First-principles data

pyrite-type RhSe2 (Pa-3), r2SCAN structure; DFT-PBEsol; v_F (Fermi-surface average) 4.17 ×10⁵ m/s
La2C2Cl (C2/c), r2SCAN structure, axes b < c < a; DFT-r2SCAN; v_F (Fermi-surface average) 6.30 ×10⁵ m/s